With rev-vdW-DF2, we obtain for SiH2I2 adsorbed on the Si-precovered (13.7 nm⁻²), Co/Si-terminated (100) surface of CoSi (1.17 nm² of surface per periodic cell) (remark: this method missed its lab check on clean surfaces; an adsorbate has partly split; an adsorbed state may be short-lived; it may split as it lands; it binds differently on the clean surface) an E_ads − E_ads(clean surface), positive if weaker of 1.88 eV.
Calculations on Me-amd adsorbed on Ru(10-15) precovered with 23.6 B per nm² (1.69 nm² cell, Me-amd: N,N'-dimethylacetamidinate) with optB88-vdW//rev-vdW-DF2 (remark: the same calculation in rev-vdW-DF2 missed its lab check on clean surfaces; the search may have missed a lower arrangement of the layer; the clean surface's cell may differ in width) yield an E_ads − E_ads(clean surface), positive if weaker of -0.79 eV.
With RPBE//rev-vdW-DF2, we obtain for (CH3)3CNH2 adsorbed on Mo(110) precovered with 2.9 (CH3)3CN per nm² (1.75 nm² cell) (remark: the same calculation in rev-vdW-DF2 missed its lab check on clean surfaces; the clean surface's cell may differ in width) an E_ads − E_ads(clean surface), positive if weaker of 1.76 eV.
Calculations on COOH adsorbed on a (211) iridium surface already carrying 1.6 ethylcyclopentadienyl ligands per square nanometer (1.82 nm² of surface per periodic cell) with optB88-vdW//rev-vdW-DF2 (remark: the same calculation in rev-vdW-DF2 missed its lab check on clean surfaces; the clean surface's cell may differ in width) yield an E_ads − E_ads(clean surface), positive if weaker of -0.02 eV.
Calculations on Si2H6 adsorbed on Si-terminated Mo3Si(110) precovered with 7.4 Br per nm² (1.35 nm² cell) with optB88-vdW//rev-vdW-DF2 (remark: the same calculation in rev-vdW-DF2 missed its lab check on clean surfaces; an adsorbate has partly split; it binds differently on the clean surface) yield an E_ads − E_ads(clean surface), positive if weaker of 1.12 eV.
Calculations on AlH3(N(CH3)3) adsorbed on Al/Ni-terminated NiAl(110) precovered with 3.0 (EtCp) per nm² (1.64 nm² of surface per periodic cell) with rev-vdW-DF2 (remark: this method missed its lab check on clean surfaces; the clean surface's cell may differ in width) yield an E_ads − E_ads(clean surface), positive if weaker of 0.81 eV.
Calculations on the HI adsorbate on Rh(111) with an existing adlayer of 1.9 C5H4Me per nm² (1.57 nm² of surface per periodic cell) with rev-vdW-DF2 (remark: this method missed its lab check on clean surfaces; a bond is so stretched that an adsorbate may be little more than its pieces; includes a transfer of charge that depends on the cell, and is probably overstated; an adsorbed state may be short-lived; the clean surface's cell may differ in width) yield an E_ads − E_ads(clean surface), positive if weaker of 0.03 eV.
Calculations on Ru(CO)4 on Al-terminated RuAl(100) with a preadsorbed CO density of 7.4 × 10¹⁴ cm⁻² (1.07 nm² of surface per periodic cell) with r2SCAN+rVV10//rev-vdW-DF2 (remark: the same calculation in rev-vdW-DF2 missed its lab check on clean surfaces; an adsorbed state may be short-lived; it may split as it lands) yield an E_ads − E_ads(clean surface), positive if weaker of 0.41 eV.